Simulation summary

When Si-O scission by HOAc (aqueous, SiO<sub>2</sub> modeled as the cluster SiF<sub>3</sub>-OSiH<sub>3</sub>) (3 added explicit waters, c(etchant) = 1 mol/L, along the associative path) is calculated with r2SCAN-D4/SMD//B3LYP-D4 (remark: this method missed its lab check), the ΔG(separated reactants → adduct IM3) at 25 °C is 27.5 kJ/mol, the G<sub>rel</sub> of the 4th TS (Si–O bond-breaking step, 25 °C, separated reactants as reference) is 47.4 kJ/mol and the ΔG of the product complex vs. separated reactants (25 °C) is 27.0 kJ/mol. When the aqueous-phase reaction of HF<sub>2</sub>⁻ with SiF<sub>3</sub>-SiH<sub>2</sub>F (Si cluster model) that breaks the Si-Si bond (3 added explicit waters, c(etchant) = 1 mol/L, along the associative path) is calculated with r2SCAN-D4/SMD//B3LYP-D4 (remark: this method missed its lab check), the ΔG(separated reactants → adduct IM3) at 25 °C is -30.3 kJ/mol, the Gibbs energy of the fourth transition state relative to the separated reactants (Si-Si breaks and H transfer, 25 °C) is 20.3 kJ/mol and the ΔG of the product complex vs. separated reactants (25 °C) is -176.8 kJ/mol. We ran r2SCAN-D4/SMD//B3LYP-D4 on the aqueous Cd–Te oxidation reaction between H<sub>2</sub>O<sub>2</sub> and the Cd(OH)(H<sub>2</sub>O)<sub>2</sub>–TeH molecular cluster model of CdTe (microsolvated by 3 additional H2O, c(etchant) = 1 mol/L, oxidation in multiple steps) (remark: this method missed its lab check; a structure keeps a stray imaginary mode; includes the metal's uptake of water; the metal may hold too few waters) and found that its Gibbs energy of the third intermediate relative to the separated reactants (with the bond whole and a new group other than water on the metal after the oxidant has split, 25 °C) is -193.0 kJ/mol, its Gibbs energy of the fourth transition state relative to the separated reactants (Te-O forms and 2 H transfers, 25 °C) is -184.1 kJ/mol, its Gibbs energy of the fourth intermediate relative to the separated reactants (with the bond whole and a new group other than water on the metal after the oxidant has split, 25 °C) is -191.9 kJ/mol, its G<sub>rel</sub> (TS5, H transfer, 25 °C, zero at separated reactants) is -197.7 kJ/mol, its Gibbs energy of the fifth intermediate relative to the separated reactants (with the bond whole and a new group other than water on the metal after the oxidant has split, 25 °C) is -207.5 kJ/mol and its Gibbs energy of the sixth transition state relative to the separated reactants (2 H transfers, 25 °C) is -193.7 kJ/mol. We ran ωB97M-V/C-PCM//B3LYP-D4 on the aqueous cleavage of the Si-O bond of SiF3-OSiH3 (a cluster model of SiO2) by H2O2 (keeping its O-O bond) (3 further explicit waters, etchant at 1 mol/L, associative path) (remark: this method missed its lab check) and found that its ΔG(separated reactants → adduct IM3) at 25 °C is 49.4 kJ/mol, its G<sub>rel</sub> of the 4th TS (Si–O bond-breaking step, 25 °C, separated reactants as reference) is 62.3 kJ/mol and its ΔG of the product complex vs. separated reactants (25 °C) is 54.9 kJ/mol. We ran ωB97M-V/SMD//B3LYP-D4 on the splitting of the Ge-Ge bond by aqueous F⁻ in the Ge(OH)<sub>2</sub>F-GeH<sub>3</sub> cluster representing germanium (3 added explicit waters, c(etchant) = 1 mol/L, along the associative path) (remark: this method missed its lab check) and found that its G(Int3) − G(separated reactants) at 25 °C (Int3: bond cleaved, new group on the centre) is 111.3 kJ/mol, its fourth transition-state free energy with respect to infinitely separated reactants (2 hydrogen transfers, 25 °C) is 122.6 kJ/mol and its ΔG of the product complex vs. separated reactants (25 °C) is -7.8 kJ/mol. We ran LC-ωPBE-D3(BJ)/SMD//B3LYP-D4 on Si-N bond breaking by HF<sub>2</sub>⁻(aq) in SiCN modeled as a SiF<sub>3</sub>-N(CH<sub>3</sub>)SiH<sub>3</sub> cluster (3 added explicit waters, c(etchant) = 1 mol/L, along the associative path) (remark: this method missed its lab check) and found that its ΔG(separated reactants → adduct IM3) at 25 °C is -56.0 kJ/mol, its ΔG‡ of TS4 measured from the separated reactants at 25 °C (Si–N scission and H transfer) is -26.8 kJ/mol and its ΔG of the product complex vs. separated reactants (25 °C) is -63.8 kJ/mol. When the aqueous cleavage of the Sc-O bond of Sc(OH)2(H2O)-OSi(OH)3 (a cluster model of a silicate of Sc) by HF2⁻ (3 further explicit waters, etchant at 1 mol/L, a path on which the metal first binds the new group) is calculated with r2SCAN-D4/SMD//B3LYP-D4 (remark: this method missed its lab check; includes the metal's uptake of water; the metal may hold too few waters; forms with a further bridge, which can be much lower, were left out), the Gibbs free energy at 25 °C of the 3rd intermediate (bond uncleaved, newly coordinated non-aqua ligand on the metal) minus that of the isolated reactants is -100.5 kJ/mol, the G<sub>rel</sub> of the 4th TS (Sc–O bond-breaking step, 25 °C, separated reactants as reference) is -79.5 kJ/mol and the ΔG of the product complex vs. separated reactants (25 °C) is -103.7 kJ/mol. When the aqueous cleavage of the Sc-O bond of Sc(OH)2(H2O)-OSi(OH)3 (a cluster model of a silicate of Sc) by H2O2 (keeping its O-O bond) (3 further explicit waters, etchant at 1 mol/L, a path on which the metal first binds the new group) is calculated with LC-ωPBE-D3(BJ)/SMD//B3LYP-D4 (remark: this method missed its lab check; includes the metal's uptake of water; the metal may hold too few waters; forms with a further bridge, which can be much lower, were left out), the Gibbs free energy at 25 °C of the 3rd intermediate (bond uncleaved, newly coordinated non-aqua ligand on the metal) minus that of the isolated reactants is -16.1 kJ/mol, the G<sub>rel</sub> of the 4th TS (Sc–O bond-breaking step, 25 °C, separated reactants as reference) is -4.2 kJ/mol and the ΔG of the product complex vs. separated reactants (25 °C) is -29.5 kJ/mol. We ran ωB97M-V/C-PCM//B3LYP-D4 on the attack of HF(aq) that breaks the Si–N bond of SiF<sub>3</sub>-N(SiH<sub>3</sub>)<sub>2</sub> (a cluster representing silicon nitride) (1 extra explicit H2O, 1 M etchant, associative mechanism) (remark: this method missed its lab check) and found that its ΔG(separated reactants → adduct IM3) at 25 °C is -7.9 kJ/mol and its ΔG of the product complex vs. separated reactants (25 °C) is -29.8 kJ/mol.